r2SCAN+rVV10 with PBEsol's Born charges and ε∞ gives perovskite SrTiO3 with 1 Zr for Ti in 4 formula units ((110) film at +2% biaxial strain, space group P1, pseudocubic axes a ≤ b, single domain at 0 K and fixed strain) (remark: this method missed its lab check; for one orientation of the dopants; the field probably drives it into or near another form; the cell is polar, so this may be a frozen ferroelectric's response; omits the quantum motion that keeps real SrTiO3 non-polar) a permittivity between fields of ±1 MV/cm (normal to the film) of 143, a polarization induced by 1 MV/cm (normal to the film, in the stiffer sense) of 6.72 μC/cm² and an energy density stored at 1 MV/cm (normal to the film, in the stiffer sense) of 3.44 J/cm³.

LDA on r2SCAN geometries predicts that the I1 stacking fault on (0001) in AlN (P63mc) (with 2×10²⁰ free holes per cm³) (remark: not checked against measurements) has a fault energy of 99.3 mJ/m².

r2SCAN+rVV10 on r2SCAN geometries gives a single interstitial Bi atom in a-Si3N4 (Fermi level at mid-gap) (remark: not checked against measurements; a learned potential made the glass; the guest binds to a flaw of the glass in some cells) a most stable charge state of 1 e.

rev-vdW-DF2//r2SCAN+rVV10 gives the removal of one surface atom as H2O(g) on initially bare bixbyite Y2O3(111), after adsorbing 9.3 HCl per nm² (1.94 nm² cell) (remark: not checked against measurements; a rebuilt layer, which a real surface needn't reach; an upper bound) a removal energy (at the easiest site found, with any ligands taken from the surface) of 0.74 eV.

r2SCAN+rVV10 gives a freestanding (010)-oriented nonpolar Pbcn ZrO2 thin film with a thickness of 8 cation layers (indexed on a 5.0 × 5.6 × 5.2 Å cell, bare) (remark: not checked against measurements; the Pbcn crystal isn't quite a minimum; the film left that phase as it relaxed, and what it became depends on the search; the k-mesh can miss a band edge) an ionisation energy (mean of both faces) of 7.51 eV, an electron affinity (mean of both faces) of 3.53 eV and a computed band gap (counting any surface states) of 4.0 eV.

LAK with a full core hole on r2SCAN geometries predicts that an O atom (neighbours Zn at 1.90 Å (which has 4 O), Zn at 1.95 Å (4 O), Zn at 2.03 Å (4 O), Zn at 2.07 Å (4 O)) in a-In–Ga–Zn–O with cation ratio In:Ga:Zn = 1:1:4 (defect-free, quenched sample 2, 1 eV broadening, energy scale calibrated to ZnO's measured peak) (remark: not checked against measurements; a learned potential made the glass) has a peak cross-section of the O K-edge absorption (1st of 4 peaks) of 1.00 Mb, a peak cross-section of the O K-edge absorption (2nd of 4 peaks) of 0.81 Mb, a peak cross-section of the O K-edge absorption (3rd of 4 peaks) of 0.49 Mb and a peak cross-section of the O K-edge absorption (4th of 4 peaks) of 0.58 Mb.

r2SCAN+rVV10 predicts that Zr(NEtMe)4 adsorbed on Si(110), with one H on each top Si atom (coverage 0.60 per nm², intact) has a net Bader charge on the adsorbate of 0.00 e and a vacuum level shift on adsorption of -0.16 eV.

harmonic transition-state theory on optB88-vdW//rev-vdW-DF2 gives decomposition of N2* to 2 N* on Al-terminated Al3Ta(110) (remark: the same calculation in rev-vdW-DF2 missed its lab check on barriers) a log10 of the forward rate constant in s⁻¹ (200 °C) of 11.9, a log10 of the forward rate constant in s⁻¹ (300 °C) of 12.1, a log10 of the forward rate constant in s⁻¹ (400 °C) of 12.3, a log10 of the backward rate constant in s⁻¹ (300 °C, per site at unit coverages) of -3.0 and a log10 of the reaction probability per collision from the gas (300 °C) of -3.6.